r²SCAN+rVV10 predicts that Cu (111) on Ta-terminated TaN (0001) (ε-TaN structure) has a work of separation of 4.74 J/m², a work of adhesion (at most twice the metal's surface energy) of 3.71 J/m², a contact angle of 0 degrees and a spacing of 1.94 Å.

r²SCAN+rVV10 with HSE06 band edges predicts that a cubic MgS (100)/cubic Ge (100) heterostructure has a valence offset (film less substrate) of -2.94 eV and a conduction offset (film less substrate) of 0.23 eV.